First-principles data

a-InGaZnO (In:Ga:Zn = 4:1:1), O atom (bonded to 2 In and 1 Ga; 2.76 Å from the defect) at an O vacancy holding two H (charge 0; as two H on metals; the missing O was bonded to 3 In and 1 Ga; nearest metals In at 2.2 Å, In at 2.2 Å, In at 2.2 Å, Ga at 2.3 Å and In at 3.1 Å) by DFT (r2SCAN) (remark: not checked against measurements; a learned potential made the glass; with the core hole its sign may differ) → initial-state O 1s binding-energy shift (relative to its element's mean in the defect-free film) 0.49 eV, initial-state O 1s binding-energy shift (relative to the same atom without the defect) 0.32 eV
OH-terminated α-cristobalite SiO2(101), 4.9 single SiOH/nm², reaction Al-O-H* + Hf(NMe2)4 → Al-O-Hf(NMe2)3* + HNMe2 (next cycle's ligand exchange; following O-H* + AlMe3 → O-AlMe2* + CH4 and then O-AlMe2* + H2O → O-AlMe(OH)* + CH4 and then O-AlMe(OH)* + H2O → O-Al(OH)2* + CH4; the grafted Al is bonded to one O and one OH of the surface), 1.63 nm² surface cell by r²SCAN+rVV10 → zero-point correction to the adsorption energy before reaction 0.05 eV
unsupported (001) nanosheet comprising 4 cationic layers of m-HfO2 (P21/c), 2 H2O adsorbed on each surface per 26 Å² cell by HSE06 on r²SCAN+rVV10 geometries (remark: not checked against measurements; sensitive to the arrangement of H; the k-mesh can miss a band edge) → ionisation energy (mean of both faces) 7.13 eV, electron affinity (mean of both faces) 1.26 eV, calculated band gap (counting any surface states) 5.9 eV
gaseous MeCpH, name: 1-methylcyclopentadiene by PBE0-D3(BJ)//ωB97X-D3(BJ) → vertical ionization energy 7.99 eV, adiabatic ionization energy 7.75 eV
Ge + Ba system (two neutral atoms in free space), minimum-energy electronic state among those found by scalar-relativistic r²SCAN → highest occupied orbital energy (2.2 Å apart) -3.06 eV, highest occupied orbital energy (2.4 Å apart) -2.96 eV, highest occupied orbital energy (2.6 Å apart) -2.69 eV
gaseous GeCl3Br⁺, doublet, cation of: bromotrichlorogermane by ωB97X-D3(BJ) → shortest Ge-Cl distance (center to ligand) 2.057 Å, longest Ge-Cl distance (center to ligand) 2.142 Å, Ge-Br distance 2.367 Å, smallest Br-Ge-Cl angle 78 degrees, largest Br-Ge-Cl angle 112 degrees, smallest Cl-Ge-Cl angle 115 degrees
gaseous Si(vinyl)Cl2, name: dichloro(vinyl)silicon by ωB97M-V//ωB97X-D3(BJ) → change in the cation's energy on relaxing from the neutral's geometry -1.19 eV, change in the anion's energy on relaxing from the neutral's geometry -0.91 eV
Ag (space group Fm-3m), Pd migration by the vacancy mechanism, path: the lowest for long-range travel, on Ag's site, paired with a vacancy of Ag by RPBE (remark: a rival form or path lies close; the same calculation in PBEsol missed its lab check) → migration volume (positive if pressure raises the barrier) 4.1 Å³, slope of the migration barrier with tensile biaxial strain in the (111) plane (minimum over orientations) -22 meV/%, slope of the migration barrier with tensile biaxial strain in the (111) plane (maximum over orientations) -21 meV/%, slope of the migration barrier with tensile strain under uniaxial stress along [100] (minimum over orientations) -50 meV/%, slope of the migration barrier with tensile strain under uniaxial stress along [100] (maximum over orientations) 20 meV/%